We ran r2SCAN on C in an interstitial position in quartz (SiO2) (P3221) (net charge 0 e) and found that its net Bader charge of one oxygen atom located 0.6 Å from the centre of the defect is -1.09 e, its average Bader charge of 2 Si atoms 2.2 Å from the defect center is 3.11 e, its average Bader charge of 2 O atoms 2.8 Å from the defect center is -1.62 e, its net Bader charge of one oxygen atom located 2.9 Å from the centre of the defect is -1.61 e, its net Bader charge of one oxygen atom located 3.0 Å from the centre of the defect is -1.61 e and its average Bader charge of 2 O atoms 3.1 Å from the defect center is -1.61 e.
We ran r2SCAN on r2SCAN+rVV10 geometries on a surface O atom (bonded to O and 2 Hf; 2.2 Å below the adsorbate-free surface's top heavy atom) beside reacted F2 (split into 2 × F (on Hf)) on a-HfO2 with OH coverage of 6.7 nm⁻² (0.84 nm⁻² coverage) (remark: one small patch, and a learned potential made the glass; other products may be lower; less sure, as electrons probably drifted into a level that the hole pulls down) and found that its net Bader charge of the core-ionized oxygen atom, core-hole charge included is -0.37 e.